Computed values

* Ti-W compound TiW$_{2}$ in Fmmm, No. 69, (001) surface plane, 13.3 Å film: PBEsol mean NN distance 2.666 angstrom, slab thickness between the outermost nuclei 10.98 angstrom, shortest nearest-neighbor distance 2.649 angstrom
* MgGeN$_{2}$ in P3m1, No. 156: PET-OMAD-S (machine-learned potential) mean atomic volume 12.0 Å3/atom